{"compound": "BaIn2I6", "space_group": "R3", "method": "r2SCAN+rVV10", "net spin moment [μ_B/atom]": 0.00}